Calculated properties

## Pb4SnS3Se2 (I4/mmm), at 2 GPa
DFT-r2SCAN results
atomic volume: 26.5 A^3/atom

## Sc₄CoGa₃ (Pmm2, orthorhombic)
DFT-r2SCAN results
atomic volume: 18.6 A^3/atom

## Pt2Ni3Al5 (P2/m), +2.4% uniaxial strain along [001]
PET-OMat-S (machine-learned potential) results
atomic volume: 13.2 A^3/atom

## CsNiO₂ (Cmcm, orthorhombic), in the ferromagnetic phase
DFT-r2SCAN results
atomic volume: 21.8 A^3/atom

## C₈H₂₄Ga₂N₂ (P2₁/c, monoclinic)
r²SCAN+D3(BJ) results
atomic volume: 8.8 A^3/atom

## In3AlP2Sb2 (Amm2), +2% uniaxial strain along [100]
DFT-r2SCAN results
atomic volume: 29.0 A^3/atom

## BaSbAsO₆ (P3̄1m, trigonal)
MACE-MPA-0 (machine-learned potential) results
atomic volume: 15.3 A^3/atom

## AlB₄N₃As₂ (R3m, rhombohedral)
DFT-r2SCAN results
atomic volume: 10.0 A^3/atom